* the aqueous cleavage of the Si-O bond of Si(OH)3-OSi(OH)3 (a cluster model of SiO2) by water, 2 further explicit waters, in pure water, associative path: r²SCAN-D4/SMD//B3LYP-D4 (remark: this method missed its lab check; the change with temperature is unreliable) log10 of the reaction rate per bond in 1/s from the Eyring equation for pure water at 80 °C 0.1, log10 of the reaction rate per bond in 1/s from the Eyring equation for pure water at 160 °C 0.4
* 4-layer stack of BN in Ab Ca Ac Ca stacking, registry given bottom first, anions in caps: rev-vdW-DF2 (remark: not checked against measurements) avg. ESP at layer 2 atoms minus avg. ESP at layer 1 atoms (bottom-up numbering) -105.0 mV, avg. ESP at layer 3 atoms minus avg. ESP at layer 2 atoms (bottom-up numbering) -2.3 mV, avg. ESP at layer 4 atoms minus avg. ESP at layer 3 atoms (bottom-up numbering) -28.5 mV
* gaseous SiF2I⁻, singlet, anion of: difluoroiodosilyl radical: ωB97X-D3(BJ) zero-point energy 0.150 eV
* the gas-phase reaction InH2F → InHF + H: ωB97M(2)//PBE0-D3(BJ) (remark: not checked against measurements) bond dissociation energy at 298 K (as an enthalpy) 290.1 kJ/mol
* elementary step SiH$_{2}$F* + * → SiHF* + H* on Mo(321): r²SCAN+rVV10//rev-vdW-DF2 (remark: not checked against measurements) energy of reaction with all species adsorbed separately -0.39 eV
* gas-phase reaction [InBr]2 → 2 InBr: a collision-limit estimate on PBE0-D3(BJ) (remark: not checked against measurements) upper limit of log10 k∞ (k∞ in s⁻¹) at 200 °C 6.9, upper limit of log10 k∞ (k∞ in s⁻¹) at 300 °C 8.6, upper limit of log10 k∞ (k∞ in s⁻¹) at 400 °C 9.8
* 4H-SiC, carbon divacancy (VC–VC), 4H polytype, charge +1, spin 1/2, on the hexagonal site of C and the quasi-cubic site of C, about Cs symmetry, nucleus: Si with 3 C at 1.87 to 1.91 Å and 1 Si at 2.62 Å, with the most spin, mean of 2 alike: DFT-HSE06 (remark: the isotropic part lacks core polarization) ²⁹Si principal hyperfine coupling constant (smallest in magnitude) -191 MHz, middle principal silicon-29 HFC value by magnitude -193 MHz, ²⁹Si A-tensor eigenvalue of greatest magnitude -284 MHz
* reaction WH2Cp2* → WHCp2* + H* on W(110): harmonic transition-state theory on r²SCAN+rVV10//rev-vdW-DF2 (remark: the same calculation in rev-vdW-DF2 missed its lab check on barriers; the barrier may be far too high, as the path may not begin at the reactant's lowest pose; it probably has a faster way to split) log10 of the rate constant of the forward reaction in s⁻¹ at 200 °C 9.7, log10 of the rate constant of the forward reaction in s⁻¹ at 300 °C 10.4, log10 of the rate constant of the forward reaction in s⁻¹ at 400 °C 10.9, log10 of the reverse rate coefficient in s⁻¹ per surface site at 300 °C, for unit coverages of the reacting species 7.1, log10 of the reaction probability per incident gas molecule at 300 °C 0.0
* aqueous-phase Si–N bond breaking by HCl in silicon nitride modeled by the Si(NH$_{2}$)$_{3}$-NHSiH$_{3}$ cluster, associative mechanism, 3 additional explicit waters, preformed etchant complex at 1 mol/L: ωB97M-V/C-PCM//B3LYP-D4 (remark: this method missed its lab check; the change with temperature is unreliable; probably overstates the barrier, as another protonated group would leave first; ωB97M-V's Si-N barriers are far below those from measured etch rates) per-bond log10 TST rate (rate in s⁻¹) for 1 M preassociated etchant at T = 80 °C -9.0
* amorphous In-Ga oxide (In:Ga = 1:1), O atom (neighbours In at 2.14 Å (which has 6 O), In at 2.16 Å (4 O), In at 2.21 Å (5 O); 2.85 Å from the defect) at an O vacancy (charge +1; the missing O was bonded to 2 In and 1 Ga; nearest metals In at 2.1 Å, In at 2.3 Å, Ga at 3.3 Å, In at 3.4 Å and In at 3.6 Å): HSE06 on r²SCAN geometries (remark: a learned potential made the glass; it may ionize in a larger cell; this form is never the stable one in HSE06) s-channel spin population in the atom's projector augmented-wave sphere 0.008 electrons, p-projected spin density integrated over the atomic PAW sphere 0.048 electrons
* Ni$_{2}$LaGe$_{2}$ [I4/mmm], r2SCAN-relaxed structure: PBEsol + Boltzmann transport with a constant relaxation time (remark: the same calculation in r2SCAN missed its lab check on Hall coefficients for a constant mean free path) weak-field ordinary Hall coefficient at 295 K with the magnetic field along the a axis 2.21 ×10⁻¹⁰ m³/C, normal Hall coefficient at 295 K in a weak magnetic field parallel to c (negative for n-type conduction) -1.28 ×10⁻¹⁰ m³/C, orientation-averaged normal Hall coefficient at 295 K (low field, negative for n-type conduction) 1.05 ×10⁻¹⁰ m³/C
* gas-phase reaction Ru(tBu-amd)2(CO)2 + H2 → RuH(tBu-amd)(CO)2 + HtBu-amd, tBu-amd: N,N'-di-tert-butylacetamidinato: r²SCAN-D4//PBE0-D3(BJ) (remark: not checked against measurements; oxidative addition wasn't searched) ΔH‡ (298 K), one step, relative to separated reactants 132.1 kJ/mol